Simulation summary

Formula	Space group	System	Functional	Total magnetic moment per atom [Bohr magnetons per atom]
rhombohedral Bi1 Mn2 Sb1	R-3m	lattice parameters set to Sc2SbBi values	DFT (LDA)	1.98